DFT results

With hybrid DFT (HSE06), we obtain for SrMg₅Te₆ (C2/m) a ΔEf of -1.11 eV/atom.
Calculations on V4NiZn (P4/mmm) with PET-OMat-S (machine-learned potential) yield a ΔEf of -0.06 eV/atom.
With hybrid DFT (HSE06), we obtain for Ir₄Bi₄SeS₃ (R3) a ΔEf of -0.40 eV/atom.
With WC, we obtain for Ba₃SiSe₂S₂O (Cm) (remark: doubtful: it includes the strain energy of another functional's geometry) a ΔEf of -1.88 eV/atom.
Calculations on TiNi5 (Cmmm) with DFT-LDA yield a ΔEf of -0.35 eV/atom.
Calculations on Ag₂SnSTe₂ (Cmc2₁) with optPBE-vdW yield a ΔEf of -0.16 eV/atom.
With DFT (r2SCAN), we obtain for Ag6SbAsO8 (P23) a ΔEf of -0.69 eV/atom.
With PET-MAD-S 1.6 (machine-learned potential), we obtain for Sr₂Mg₂Au₂Si₃Ge (C2) a ΔEf of -0.54 eV/atom.
Calculations on Ga₃As₃Te₄Se₂ (P1̄) with DFT (PBEsol) yield a ΔEf of -0.10 eV/atom.
With hybrid DFT (HSE06), we obtain for SnNiSb (F-43m) (remark: doubtful: it includes the strain energy of another functional's geometry) a ΔEf of -0.11 eV/atom.
Calculations on Co5SbTe2 (I4/mmm) with r²SCAN+rVV10 yield a ΔEf of 0.11 eV/atom.
Calculations on TiTa₂W₃ (Cmm2) with DFT (r2SCAN) yield a ΔEf of 0.00 eV/atom.